DFT results

[DFT-r2SCAN] In3Ag8Sr3 (C2/m): Fermi-level density of states = 0.42 per eV per atom
[DFT-r2SCAN] Pt12PdMn3 (P4/mmm): maximum integrated spin magnetization within an atomic sphere = 4.10 Bohr magnetons
[DFT-r2SCAN] MnCo3Se4 (P-43m): electron effective mass for density of states calculations = 1.3 m_e, conduction band effective density of states Nc at 300 K = 3.5e+19 cm⁻³, spacing of the two lowest conduction bands in the spin channel of the CBM = 0.09 eV, mh = 2.2 m_e, valence band DOS mass = 2.0 m_e, effective density of states for holes at T = 300 K = 6.9e+19 cm⁻³
[DFT-r2SCAN] PtAsP (P213): r2SCAN band gap before spin-orbit correction = 0.81 eV
[DFT-HSE06] C17H16O5 (P-1): calculated E_gap = 2.61 eV
[r2SCAN+U] Np2O4F (C2/m): Np 6d projected DOS at the Fermi level (states/eV per Np atom) = 0.012, Np 5f projected DOS at the Fermi level (states/eV per Np atom) = 0.36, O 2p projected DOS at the Fermi level (states/eV per O atom) = 0.060, F 2p projected DOS at the Fermi level (states/eV per F atom) = 0.006
[r2SCAN+SOC] Au2CaO4 (I41/a): Eg (r2SCAN+SOC) = 1.89 eV
[DFT-r2SCAN] BiSc2As (P63/mmc) (remark: metallic, and in good metals electrons carry most of the heat): Pugh's ratio B/G = 1.66, longitudinal acoustic velocity = 4.60 km/s, transverse speed of sound = 2.66 km/s, vm = 2.95 km/s, Debye temperature (ΘD) = 305 K, lower limit of lattice thermal conductivity = 0.67 W/mK
[DFT-r2SCAN] Rh2ZnB (Cmcm): bulk modulus K = 224 GPa
[r2SCAN+rVV10] Ba6TeS4 (Cmcm): volume dependence of the magnetic moment, ∂ln m/∂ln V = 0.30, bulk modulus of elasticity = 36.5 GPa
[DFT-r2SCAN] Al4PdMn3 (Pmmm): Fermi-level density of states = 0.44 per eV per atom
[DFT-r2SCAN] Ag3SiP7 (P21/m): electron effective mass for density of states calculations = 0.71 m_e, conduction band effective density of states Nc at 300 K = 1.5e+19 cm⁻³, ΔE to next CB = 0.32 eV, mh = 0.66 m_e, valence band DOS mass = 1.2 m_e, effective density of states for holes at T = 300 K = 3.1e+19 cm⁻³
[DFT-r2SCAN] Nb2NiLaN4 (Cmcm): 5d orbital population per La atom (occupied states) = 1.5, La 5d-band center vs. EF (occupied states) = -4.46 eV, 4f orbital population per La atom (occupied states) = 0.3, La 4f-band center vs. EF (occupied states) = -2.82 eV, 3d orbital population per Ni atom (occupied states) = 8.6, Ni 3d-band center vs. EF (occupied states) = -2.54 eV
[DFT-HSE06] URbSe2 (P63/mmc): calculated smallest valence-to-conduction band separation at the same k-point = 0.75 eV
[DFT-r2SCAN] Mg3Pd4Ga (I4/mmm): imaginary part of the interband dielectric function at 0.5 eV = 60, imaginary part of the interband dielectric function at 0.75 eV = 23, imaginary part of the interband dielectric function at 1 eV = 11, imaginary part of the interband dielectric function at 1.25 eV = 6.9, imaginary part of the interband dielectric function at 1.5 eV = 5.3, imaginary part of the interband dielectric function at 2 eV = 6.0
[DFT-r2SCAN] Pd3Ti2 (Cmcm): average Bader volume of Ti = 10.0 Å3, average Bader volume of Pd = 19.0 Å3